{"formula": "2H-tungsten telluride", "case": "under uniaxial strain of +2% in the [0001] direction", "xc": "HSE06", "calculated lowest direct bandgap [eV]": 1.373}